First-principles data

compound & symmetry & theory & near-Fermi-level density of states (DOS, window half-width ≈ 0.2 eV) [states/eV per atom] \\
\hline
trigonal GeSi₄C₄Sn & P3m1 & optB88-vdW & 0.134 \\